Computed values

the HO–Si–NH–Si(CH₂)(O)–CH₃ surface dimer under +0.5% strain was studied in PBE, where its strain and crowding energy equals 1.74 eV per dimer and its ionisation energy equals 3.80 eV. Within PBE, the F–Si(O)–Si–OH dimer is found to have a strain and crowding energy of 0.93 eV per dimer.